Computed values

At the hybrid DFT (HSE06) level, ordered Mg0.2Cd0.8Se (R3m) (-2.4% (0001) biaxial strain) shows a strain perpendicular to the (0001) plane of 2.027 %.
According to DD-r²SCANH, Mg2CdZnSe3S (Amm2) has a calculated E_gap of 3.52 eV.